First-principles data

[transition-state theory on rev-vdW-DF2//r2SCAN+rVV10] pristine Mo(110), MoO2Cl2 adsorbed on a full inhibitor layer of octylphosphonic acid (bound by OctPO3H2 → PC8H18O3* + ½ H2; 5.9 per nm²), less one molecule per cell,, 1.54 nm² slab cell, gas phase at 10 Pa (remark: not checked against measurements; it binds more strongly between the inhibitors; the reference layer relaxed to a lower form; with estimated vibrations): log10 of the equilibrium fractional coverage by the intact molecule, ignoring reactions (400 °C) = -7.7